Calculated properties

| Formula | Space group | Case | Method | Remark | Result |
|---|---|---|---|---|---|
| C6H6N4O2 | #2 | (001) biaxial strain, ε = +1.5% | rVV10 | doubtful | electron effective mass 3.17 electron masses |
| NiSe | Cmcm | - | MACE-MPA-0 (machine-learned potential) | - | elastic constant C44 21.05 GPa; Poisson's ratio (Hill average) 0.408; longitudinal speed of sound in a polycrystal 4.402 km/s; transverse speed of sound in a polycrystal 1.734 km/s; elastic Debye temperature 234.2 K |